r²SCAN predicts that BiNa2LaS4 (P2/m) has a formation energy of -1.52 eV per atom.

r²SCAN gives ZnMg5Se3Te3 (P3m1) a formation energy of -1.15 eV per atom.

r2SCAN+SOC predicts that AlZnAgPd (F-43m) has a formation energy of -0.40 eV per atom.

r2SCAN-L gives GaCu2YCa (Imm2) (remark: doubtful: it includes the strain energy of another functional's geometry) a formation energy of -0.35 eV per atom.

MS-PBEl predicts that NiHfGe (P4/nmm) (remark: doubtful: it includes the strain energy of another functional's geometry) has a formation energy of -0.75 eV per atom.

AM05 gives SnSrS2 (Amm2) a formation energy of -1.22 eV per atom.

TM gives In3ZnSr (I4mm) (remark: doubtful: it includes the strain energy of another functional's geometry) a formation energy of -0.31 eV per atom.

PET-OMat-S (machine-learned potential) predicts that Ga6N2P3As (Cm) has a formation energy of -0.27 eV per atom.

vdW-DF-cx predicts that SnGeSi4N8 (I-4) has a formation energy of -0.81 eV per atom.

SevenNet-0 (machine-learned potential) predicts that B7NP3As3 (R3m) has a formation energy of -0.10 eV per atom.

PBE+U gives Eu3Hf2S7 (Cccm) a formation energy of -2.05 eV per atom.

SG4 gives Na2CaBe2F8 (R-3m) (remark: doubtful: it includes the strain energy of another functional's geometry) a formation energy of -3.17 eV per atom.

r²SCAN predicts that SnCoMnHf (F-43m) has a formation energy of -0.10 eV per atom.

PET-OMat-S (machine-learned potential) gives PtKH3 (P63/mmc) a formation energy of -0.25 eV per atom.

PET-OMat-S (machine-learned potential) predicts that Mn3Ti5 (P4/mmm) has a formation energy of -0.22 eV per atom.

HSE06 predicts that PbCsGeO3F (P-6m2) has a formation energy of -1.58 eV per atom.